| crystal | symmetry | case | method | remark | ionization potential [eV] |
|---|---|---|---|---|---|
| PtSSe | C2/m | two-dimensional structure, 1 layer | optB86b-vdW | - | 6.1 |
| In3PAs2 | P3m1 | (11-20) surface, 6.4 Å film | HSEsol | - | 5.4 |
| TaAgS3 | Cmcm | (110) surface, 9.9 Å film | rev-vdW-DF2 | - | 5.7 |
| Hf3ZrSe8 | - | sheet | HSE06 hybrid DFT | - | 6.1 |
| P-gold monobromide | - | two-dimensional structure, 3 layers | SCAN | - | 5.4 |
| magnesium silicon nitride | P3m1 | (11-20) surface, 7.8 Å film | PBE0@PBE | - | 6.1 |
| CrCS | Pmn21 | (100) surface, 4.3 Å film | DFT (PBE) | doubtful | 5.1 |
| lanthanum yttrium oxide | P3m1 | (11-20) surface, 3.8 Å film | PBE0@PBE | - | 6.0 |
| In2SbBi | R3m | (11-20) surface, 4.8 Å film | DFT (PBE) | - | 4.6 |
| rutile hafnia | - | (100) surface, 9.7 Å film | DFT (PBEsol) | - | 7.8 |
| gallium(III) phosphide | - | (110)-oriented film, about 8 Å thick, with As for the outermost P | HSE06 hybrid DFT | - | 5.4 |
| CdHgTe2 | R3m | (11-20) surface, 4.6 Å film | DFT (PBEsol) | - | 5.2 |
| SnTiSr2O6 | I4/m | (100) surface, 5.6 Å film | DFT (PBEsol) | - | 5.5 |
| norsethite MgBaC2O6 | R-3m | (11-20) surface, 7.5 Å film | DFT (PBEsol) | - | 6.5 |
| AgP2 | P21/c | (001) surface, 10.7 Å film | HSE06+D3(BJ) | doubtful: the step to a band edge, which was taken from another method's bands, may not hold here | 5.4 |
| SnMgSTe | R3m | (11-20) surface, 18.3 Å film | r2SCAN meta-GGA | - | 4.2 |
| PbSiC2 | P3m1 | (11-20) surface, 3.4 Å film | HSE06 hybrid DFT | - | 5.2 |
| SnTiS4 | Imma | (110) surface, 10.2 Å film | r2SCAN meta-GGA | - | 6.5 |
| SrHfSbBi | R3m | (11-20) surface, 4.3 Å film | DFT (PBEsol) | - | 4.2 |
| SnSrN2 | P4/nmm | (100) surface, 8.0 Å film | DFT (PBE) | - | 3.7 |
| KSbSe2 | P2/c | (001) surface, 12.5 Å film | DFT-LDA | - | 5.1 |
| GeSc2SeTe3 | Imm2 | (010) surface, 8.8 Å film | rev-vdW-DF2 | - | 4.8 |
| ScGe2SbS5 | P3m1 | two-dimensional structure, 1 layer | r2SCAN meta-GGA | doubtful | 6.6 |
| BiSbSeTe2 | Pm | sheet, 2 layers | PBE+D3(BJ) | doubtful | 4.8 |